With HISS, we obtain for Hg on Hf's site in monoclinic HfO2 [P21/c] (net spin 1 μB at charge -3 and 0 μB at charge -4, in a metastable form at charge -3) (remark: one charge is never the lowest (negative U); it has rearranged away from the named sites; this method missed its lab check) an ε(-3/-4) − Ev of 4.60 eV and an Ec − ε(-3/-4) of 1.98 eV. Calculations on B_Hf in hafnon (HfSiO4) with DD-RSH-CAM (remark: this method missed its lab check) yield an ε(+3/+2) − Ev of 1.48 eV, an Ec − ε(+3/+2) of 7.38 eV, an ε(0/-1) − Ev of 2.61 eV and an Ec − ε(0/-1) of 6.25 eV. Calculations on Sn on S's site in 3R-MoS2 [R3m] (on the 3a site with 3 Mo neighbours at a mean 2.40 Å) with r2SCAN+rVV10 with HSE06 band edges yield an ε(+1/0) − Ev of 0.13 eV, an Ec − ε(+1/0) of 1.29 eV, an ε(0/-1) − Ev of 0.61 eV, an Ec − ε(0/-1) of 0.82 eV, an ε(-1/-2) − Ev of 0.96 eV and an Ec − ε(-1/-2) of 0.46 eV. Calculations on Ni_B in h-BN with r2SCAN+rVV10 with HSE06 band edges (remark: less sure for a partly filled d or f shell; the host's gap may be too narrow; this method missed its lab check) yield an ε(+1/0) − Ev of 1.04 eV, an Ec − ε(+1/0) of 4.47 eV, an ε(0/-1) − Ev of 2.73 eV and an Ec − ε(0/-1) of 2.78 eV. Calculations on Sb on Sc's site in ScAl7N8 [Cm] (an ordered alloy) with HSE06 (remark: the host's gap may be too narrow) yield an ε(+2/0) − Ev of 3.47 eV and an Ec − ε(+2/0) of 1.90 eV. With r2SCAN, we obtain for the F_O–V_O center in m-ZrO2 (most stable configuration of each charge state) (remark: one charge would lose its carrier to a band; not checked against measurements) an ε(0/-1) − Ev of 4.22 eV, a pressure coefficient of the (0/-1) charge transition level with respect to the valence band edge of 12 meV/GPa and a pressure coefficient of the depth of the (0/-1) charge transition level below the conduction band edge of -11 meV/GPa. With r2SCAN with HSE06 band edges, we obtain for W_Al in monoclinic ordered Ga0.125Al0.875N [Cm, monoclinic] (ordered alloy, Wyckoff position 4b, coordinated by 4 N at an average distance of 1.89 Å) (remark: spin-orbit coupling matters here, and is left out; less sure for a partly filled d or f shell; a charge may not be stable; the host's gap may be too narrow) an ε(0/-1) − Ev of 4.91 eV, an Ec − ε(0/-1) of 0.32 eV, an ε(-1/-2) − Ev of 5.01 eV and an Ec − ε(-1/-2) of 0.21 eV. Calculations on the N_C–H_i center in zinc-blende SiC (most stable configuration of each charge state) with r2SCAN (remark: the pair may not be bound; not checked against measurements) yield an ε(+2/0) − Ev of 0.76 eV, a pressure coefficient of the (+2/0) charge transition level with respect to the valence band edge of -1 meV/GPa and a pressure coefficient of the depth of the (+2/0) charge transition level below the conduction band edge of -2 meV/GPa. With r2SCAN with HSE06 band edges, we obtain for Hf_Si in β-Si3N4 (remark: spin-orbit coupling matters here, and is left out; less sure for a partly filled d or f shell; a charge may not be stable; an unsure finite-size correction; the carriers may be the host's own; the host's gap may be too narrow) an ε(-2/-4) − Ev of 5.59 eV and an Ec − ε(-2/-4) of 0.18 eV. With DD-RSH-CAM, we obtain for interstitial Ni in cubic SrTiO3 [Pm-3m] (remark: a lower state may be missing; less sure for a partly filled d or f shell; a charge may not be stable; this method missed its lab check) an ε(+4/+3) − Ev of 0.98 eV, an Ec − ε(+4/+3) of 3.29 eV, an ε(+3/+2) − Ev of 1.07 eV and an Ec − ε(+3/+2) of 3.20 eV. Calculations on the vacancy V_S in free-standing ML 2H-WS2 (4% tensile biaxial strain) with rev-vdW-DF2 (remark: such values missed their lab check) yield an ε(0/-1) − Ev of 1.27 eV, an Ec − ε(0/-1) of -0.26 eV and a vacuum-aligned ε(0/-1) of -4.47 eV. With DD-RSH-CAM, we obtain for Cu_Hf in triclinic ordered Hf0.5Zr0.5O2 [P-1, triclinic] (ordered phase of the alloy) (remark: less sure for a partly filled d or f shell; this method missed its lab check) an ε(+1/-2) − Ev of 1.76 eV, an Ec − ε(+1/-2) of 4.76 eV, an ε(-2/-3) − Ev of 5.72 eV and an Ec − ε(-2/-3) of 0.80 eV. With G0W0 from r2SCAN + r2SCAN relaxation energies, we obtain for As_i in rhombohedral Pb2ZrTiO6 [R3m, rhombohedral] (remark: a lower state may be missing; a charge may not be stable; the host's gap is unsure; not converged with the cell's size; not checked against measurements) an ε(+3/+2) − Ev of 2.42 eV and an ε(+2/+1) − Ev of 2.58 eV. Calculations on H_i in gamma-InSe with HSE06 (remark: a lower state may be missing) yield an ε(+1/-1) − Ev of 0.82 eV and an Ec − ε(+1/-1) of 0.34 eV. With r2SCAN+rVV10+SOC, we obtain for As_S in free-standing monolayer 1T-PtS2 (remark: such values missed their lab check) an ε(+1/0) − Ev of -0.13 eV, an Ec − ε(+1/0) of 2.15 eV, a vacuum-aligned ε(+1/0) of -6.73 eV, an ε(0/-1) − Ev of 0.96 eV, an Ec − ε(0/-1) of 1.06 eV and a vacuum-aligned ε(0/-1) of -5.64 eV. With HSE06 on r2SCAN geometries, we obtain for an extra Zn atom in amorphous SiOₓ with x = 1.5 (mean over cells' lowest sites) (remark: not checked against measurements; the glass is a bond-switching model) an ε(+2/0) − Ev of 0.85 eV.